Calculated properties

DFT (r2SCAN) gives AgPd<sub>7</sub>Al in Imm2, orthorhombic a formation energy from the elements of -0.30 eV atom⁻¹.

AM05 gives MgHg4SeTe4 in Imm2 a cell volume per atom of 34.2 Å3/atom.

DFT (r2SCAN) gives Zr3ZnO in Cmcm a cell volume per atom of 16.9 Å3/atom.

DFT (r2SCAN) predicts that the Ir<sub>2</sub>CoGe<sub>4</sub> (0 0 1) surface in C2/m, monoclinic (11.1 Å slab) has a specific surface energy of 1.45 J/m^2.

DFT (LDA) predicts that Pb substituting for Bi in NaBi2 in Fd-3m (1 in 16) (remark: doubtful) has an electronic DOS in a window of about ±0.4 eV centered on the Fermi energy of 0.277 states/eV per atom.

PET-OMat-S (machine-learned potential) gives a Sc substitutional on Nb in beta-W-type Nb<sub>3</sub>In (1/24 substitution) a substitution energy E<sub>sub</sub> of -0.23 eV.

DFT (r2SCAN) predicts that BaNi2As2O8 in R-3 has a computed width of the largest electronic gap close to E<sub>F</sub> of 2.748 eV and a computed energy gap between occupied and unoccupied states of 2.748 eV.

PET-OMAD-S (machine-learned potential) gives HfTiBi in Pnma an isotropic shear modulus μ (Hill approximation) of 50.59 GPa, an aggregate Young's modulus Y (VRH) of 131.6 GPa, a Poisson's ratio (Voigt–Reuss–Hill average) of 0.301, a longitudinal wave velocity of the polycrystalline aggregate of 3.918 km s⁻¹, a polycrystalline shear wave velocity of 2.091 km s⁻¹ and a Debye characteristic temperature from elastic data of 252.8 K.

DFT (r2SCAN) gives a neutral Rb vacancy in RbKMg2Bi2 in P4mm (24-atom cell, from the pure elements) a ΔE<sub>f</sub> of 1.90 eV.

MN15 gives a Hg substitutional on Cu in delafossite YCuO<sub>2</sub> in R-3m, rhombohedral (1/7 substitution) a computed energy gap between occupied and unoccupied states of 2.884 eV, a net spin magnetisation per cell of 1 μB and a maximum atom-resolved spin moment of 0.305 μB.

DFT (LDA) predicts that the (001) surface of FeCo4Ni7 in P-1 (18.0 Å film) has an electronic DOS in a window of about ±0.2 eV centered on the Fermi energy of 1.173 states/eV per atom, a spin polarization near E<sub>F</sub> of -70.00 % and a maximum atom-resolved spin moment of 2.718 μB.

hybrid DFT (HSE06) gives an O substitutional on Cl in Rb<sub>2</sub>MnCl<sub>6</sub> in Fm-3m, cubic (1/24 substitution) (remark: doubtful) a computed width of the largest electronic gap close to E<sub>F</sub> of 1.878 eV, a computed energy gap between occupied and unoccupied states of 1.878 eV, a net spin magnetisation per cell of 11 μB and a maximum atom-resolved spin moment of 3.302 μB.

DFT (PBEsol) gives Zn4Ga5Al2 in C2/m an electronic DOS in a window of about ±0.4 eV centered on the Fermi energy of 0.345 states/eV per atom.

DFT (PBEsol) gives Gd<sub>7</sub>RuI<sub>12</sub> in R-3, rhombohedral a length of lattice vector a of 15.47 angstrom and a unit-cell parameter c of 10.66 angstrom.

DFT (r2SCAN) gives the MoMn<sub>2</sub>Al (1 1 0) surface in P4/mmm, tetragonal (8.3 Å slab) (remark: doubtful) a workfunction of 4.59 eV.

LAK gives BaSrTiMnSe<sub>6</sub> in P3m1, trigonal a formation energy from the elements of -1.37 eV atom⁻¹.